Si migration along O-Si⁴⁺-O in amorphous SiO2 containing an oxygen vacancy (around site 13, Si-O-Si angles 120° and 151°)
functional: PET-MAD (a learned potential)
ΔE_f referenced to the same atom in the Si crystal: 4.49 eV
hop reaction energy (E_FS − E_IS): -0.430 eV
E_m: 1.11 eV

Ge migration along the Si⁰-Si²⁺-O path at the Si(110)/SiO2 interface under -0.1% strain (model D, entry 25, Si-Si bond length 2.35 Å, Si-O-Si bond angle 134°)
functional: hybrid DFT (HSE06)
ΔE_f referenced to the same atom in the Si crystal: 3.82 eV

As jump between two O neighbors of Si⁴⁺ in Si(111)/SiO2 interface model A (site 8, Si-O-Si bond angles of 131° and 117°)
functional: HSE06 (VASP, on relaxed structures, cutoff ev: 600, fock grid: Normal)
ΔE_f referenced to the same atom in the Si crystal: 3.77 eV

single P hop via Si⁰-Si²⁺-O (Si(111)/SiO2 interface, model A, entry no. 60, r(Si-Si) = 2.39 Å, θ(Si-O-Si) = 147°, strain ε = -3.1%)
functional: HSE06 (VASP, on a learned potential's structure, mesh: 2)
ΔE_f referenced to the same atom in the Si crystal: 1.25 eV

O jump along Si(0)-Si(2+)-O in model B of the SiO2/Si(001) interface (entry 20, with Si-Si bond length 2.36 Å and Si-O-Si bond angle 142°)
functional: HSE06 (VASP, on relaxed structures, hybrid on mesh: True, mesh: 3)
ΔE_f referenced to the same atom in the Si crystal: -1.20 eV